Q: What does rev-vdW-DF2 give for atomic I adsorbed on Ru(0001) precovered with 0.6 cymene per nm² (1.59 nm² cell, cymene: p-cymene)?
A: The adsorbate net charge from Bader charge analysis is -0.18 e, the work function shift upon adsorption is -0.12 eV and the highest-frequency harmonic mode of the adsorbate is 128 cm^-1.